Simulation summary

CoMnYGe2 (F222, #22); PET-OMat-S (machine-learned potential); highest zone-center phonon frequency of the computed cell 285.6 cm⁻¹
Nb4TaW (P2/m); SevenNet-l3i5 (machine-learned potential); highest zone-center phonon frequency of the computed cell 214.8 cm⁻¹; mixing energy relative to Nb2W and Nb2Ta in the I4/mmm structure -0.530 meV/atom
AgNiTi4 (P4/mmm, #123); EAM (force field); highest zone-center phonon frequency of the computed cell 292.4 cm⁻¹
Fe2P-type BaCl2; r²SCAN; highest zone-center phonon frequency of the computed cell 219.9 cm⁻¹
rock-salt SrO (Fm-3m, #225); rVV10; highest zone-center phonon frequency of the computed cell 312.9 cm⁻¹
PtMn3As (P-4m2, #115); SevenNet-0 (machine-learned potential); highest zone-center phonon frequency of the computed cell 317.1 cm⁻¹
Cu2NaPSe4 (I-42m, #121); HSE; highest zone-center phonon frequency of the computed cell 415.5 cm⁻¹
Cd3HgSeS2Te (Cm); HSE; highest zone-center phonon frequency of the computed cell 261.0 cm⁻¹; mixing energy relative to Cd3HgSe3Te and Cd3HgS3Te in the Cm structure -0.008 meV/atom
BaCsBr3 (R-3c, #167), at the lattice parameters of CsPbBr3; HSE; highest zone-center phonon frequency of the computed cell 168.9 cm⁻¹
Au2Rb2SeS (Amm2, #38); GGA-PBEsol; highest zone-center phonon frequency of the computed cell 328.8 cm⁻¹
Mg2TeS (Pm, #6); r²SCAN; highest zone-center phonon frequency of the computed cell 346.0 cm⁻¹; mixing energy relative to MgS and MgTe in the R3m structure 36.93 meV/atom
Ni4W (I4/m, #87); SevenNet-0 (machine-learned potential); highest zone-center phonon frequency of the computed cell 241.4 cm⁻¹